DFT results

compound & symmetry & system & theory & remark & result & experimental value \\
\hline
BeO & F-43m & -1% biaxial strain in the (110) plane & r²SCAN & - & density 3.073 g/cm^3; ⟨d$_{NN}$⟩ 1.632 Å; shortest O–neighbor distance in the first coordination shell 1.632 Å; maximum first-shell bond length around oxygen 1.643 Å; strain component in the direction normal to (110) 0.400 % & unstrained BeO (P63mc): density 3.01 g/cm³ (theoretical density) \\
MgPd$_{3}$Cu$_{2}$ & P$\bar{3}$m1 & - & r²SCAN & without LO-TO splitting & highest phonon wavenumber at q = 0 (without LO–TO splitting) 301 cm-1 & - \\
ordered Ga$_{0.75}$Al$_{0.25}$Sb & Amm2 & +1.2% uniaxial strain along [001] & HSE & - & theoretical E$_{gap}$ 0.82 eV & - \\
PtSe$_{2}$Br$_{6}$ & P$\bar{1}$ & - & PET-OMat-S+D3(BJ) (machine-learned potential) & - & K$_{0}$ 13 GPa & - \\